Computed values

With LDA, we obtain for a (110) film of HfC (hafnium monocarbide) (about 10 Å thick, with nitrogen in place of the outermost carbon) (remark: doubtful) an electronic DOS g(EF) of 0.329 states/eV per atom.
With revPBE, we obtain for the (001) fcc iron surface in Fm3̄m (film 14.0 angstroms in thickness) (remark: not the ground state) an electronic DOS g(EF) of 1.017 states/eV per atom, a degree of spin polarisation around EF of -44.89 % and a max. atomic spin moment ms of 2.748 Bohr magnetons.